trigonal MgZnGeSeBrCl3 [P3m1] was studied in HSEsol, where its calculated electronic band gap equals 2.89 eV.

monoclinic Ba9La2S12 [C2/m] was studied in r2SCAN+rVV10, where its K0 equals 46 GPa.

double perovskite Sr2ZnIrO6 [P21/c] was studied in HSE06 hybrid DFT, where its calculated smallest valence-to-conduction band separation at the same k-point equals 1.77 eV.

Ba2Ge3Si [Imm2] was studied in r2SCAN+rVV10, where its K0 equals 47 GPa.